With rev-vdW-DF2, we obtain for the band of the bend of OH bonded to Si (mixed with the Si-O stretch of OH bonded to Si; motion of the slab's own bonds; one mode per cell) at the reacting site before the step O-SiMe3* + SiH(NMe2)3 → O-SiH(NMe2)2* + SiMe3(NMe2) (earlier: SiMe3(NMe2) binds at O-H and loses NMe2 as HNMe2) on hydroxylated α-cristobalite SiO2(101) (single silanols, 4.9 OH/nm²) (cell area 1.6 nm²) (remark: such values missed their lab check in r2SCAN+rVV10) a harmonic wavenumber of 974 1/cm.